Computed values

| Compound | Symmetry | experiment | Functional | Remark | Energy of formation [eV per atom] |
|---|---|---|---|---|---|
| Bi2O6Ra | P-31m | - | r²SCAN | - | -1.50 |
| scheelite gadolinium arsenate | - | - | MACE-MPA-0+D3(BJ) (machine-learned potential) | - | -2.58 |
| AlMgNi2 | P4/mmm | - | PBEsol | - | -0.42 |
| WB2 | R-3m | - | optB86b-vdW | - | -0.35 |
| Pt2S6Ta | C2/m | - | HSE06 | doubtful: it includes the strain energy of another functional's geometry | -0.58 |
| MnP-type palladium monogermanide | Pnma | - | r²SCAN | - | -0.42 |
| NbS2Se4Sn2 | P3m1 | - | rev-vdW-DF2 | - | -0.40 |
| Al3Ga3N2P4 | P3m1 | - | r²SCAN | - | -0.54 |
| In2La4O | I4/mmm | - | MACE-MPA-0 (machine-learned potential) | - | -1.13 |
| Ca3O6Sc2 | I4/mmm | - | PBEsol | - | -3.18 |
| Hg3MgSe2Te2 | P3m1 | - | PBEsol | - | -0.32 |
| Cu2CdGeTe4 | I-4 | - | LDA | doubtful: it includes the strain energy of another functional's geometry | -0.10 |
| titanium carbide | P63/mmc | TiC (Fm-3m): formation enthalpy = -184.5 kJ/mol, or -0.9561 eV/atom (298 K) | PBEsol | - | -0.46 |
| PtSi2Ta2 | Immm | - | PBEsol | - | -0.67 |
| PdB | I41/amd | - | r²SCAN-L | doubtful: it includes the strain energy of another functional's geometry | 0.07 |
| AgSbO2 | Pma2 | - | rev-vdW-DF2 | - | -0.91 |
| Rb2LiAlH6 | Fm-3m | - | LDA | doubtful: it includes the strain energy of another functional's geometry | -0.40 |
| AgCu3In | P-1 | - | PBEsol | - | 0.04 |
| Fe2NbO9Sr3 | P-3m1 | - | OFR2 | - | -2.50 |
| niobium diselenide | Pa-3 | - | r²SCAN+D3(BJ) | - | -0.55 |
| CaK2Se2 | P-3m1 | - | PBEsol | - | -1.33 |
| Cr4VN3 | P63/mmc | - | r²SCAN | doubtful | -0.44 |
| Ag2O6WZr | R3 | - | HSE06 | - | -1.95 |
| ScBiGa2O6 | P-3 | - | mBEEF | doubtful: it includes the strain energy of another functional's geometry | -2.28 |